| crystal | space group | theory | result |
|---|---|---|---|
| PbIn2Se4 | Pnma | r2SCAN+rVV10 | V/N 25.3 Å3/atom |
| MgB2O4 | C222 | r2SCAN meta-GGA | calculated E_g 6.42 eV |